First-principles data

With optB88-vdW//r²SCAN+rVV10, we obtain for the reaction [C5H7O2]* + MoO2Cl2 → Cl* + [C5H7O2]MoO2Cl* at a full inhibitor layer of acetylacetone (enol) (bound by Hacac → C5H7O2* + H*; 0.7 per nm²) on amorphous SiO2 with 4.1 OH per nm² (1.45 nm² cell) (remark: not checked against measurements; one patch of a glass that a learned potential made; the slab has a lower form) an E_TS relative to the separated reactants of 0.40 eV, an activation barrier from the adsorbed state of 1.45 eV and a ΔE_r for forming the adsorbed products from the non-interacting reactants of 0.36 eV.